Calculated properties

compound; space group; case; method; result
BaTa2O6; #162; H_i center; derived from HSE06, and from the study of a defect (r2SCAN, against HSE06's band edges); formation energy of H⁺ at hydrogen's donor level 1.76 eV
CsAuTe; #51; -; r²SCAN; formation energy -0.8 eV/atom